Simulation summary

We ran r²SCAN on r²SCAN+rVV10 geometries on intact adsorbed HNEtMe on hydroxyl-covered monoclinic HfO$_2$(-111) with OH densities of 2.3 nm⁻² (terminal) and 2.3 nm⁻² (bridging) (coverage 0.76 per nm²) and found that its E$_{vac}$(with adsorbate) − E$_{vac}$(without adsorbate) is -0.45 eV.